## (NH3OH)3PO4 (space group R3c, no. 161)
r2SCAN+rVV10 results
electron density of states mass: 1.8 m_e
effective density of conduction states at 300 K: 6.1e+19 per cm³
distance to the next conduction band: 0.38 eV
hole mass: 7.9 m_e
hole density of states mass: 10 m_e
effective density of valence states at 300 K: 8.5e+20 per cm³